Simulation summary

DFT (r2SCAN) predicts that EuTiF6 (space group Fm-3m) has a nearest neighbours (Ti–F) of 1.89 Å and a nearest neighbours (Eu–F) of 2.36 Å.

DFT (r2SCAN) gives Ni3Pt (space group P4/mmm) a nearest neighbours (Ni–Ni) of 2.45 Å and a nearest neighbours (Ni–Pt) of 2.62 Å.

DFT (r2SCAN) predicts that HfTiPdAu (space group P4mm) has a nearest neighbours (Ti–Au) of 2.72 Å and a nearest neighbours (Hf–Pd) of 2.76 Å.

r2SCAN+rVV10 gives LaSnSb (space group Cmcm) a nearest neighbours (Sb–Sb) of 3.17 Å, a nearest neighbours (Sn–Sn) of 3.17 Å and a nearest neighbours (La–Sb) of 3.23 Å.

DFT (r2SCAN) predicts that Sr2Pd7In12 (space group P-6) has a nearest neighbours (Pd–In) of 2.70 Å, a nearest neighbours (Sr–In) of 3.42 Å and a nearest neighbours (Sr–Pd) of 3.44 Å.

DFT (r2SCAN) predicts that EuZn5 (space group P6/mmm) has a nearest neighbours (Zn–Zn) of 2.61 Å and a nearest neighbours (Eu–Zn) of 3.10 Å.

DFT (r2SCAN) predicts that Y2NiPt (space group P21/m) has a nearest neighbours (Ni–Ni) of 2.56 Å, a nearest neighbours (Y–Ni) of 2.82 Å and a nearest neighbours (Pt–Pt) of 2.85 Å.

DFT (r2SCAN) predicts that SrZrPt (space group P4/nmm) has a nearest neighbours (Zr–Pt) of 2.70 Å and a nearest neighbours (Sr–Pt) of 3.33 Å.